At the r2SCAN with semicore states level, a Ga atom (bonded to 4 O at 1.80 to 1.95 Å) in low-density amorphous InGaZnO$_{4}$ (4.75 g/cm³) (no defects, quench #4) (remark: such values missed their lab check; a learned potential made the glass) shows a gallium-71 quadrupolar coupling C_Q of -24.9 MHz.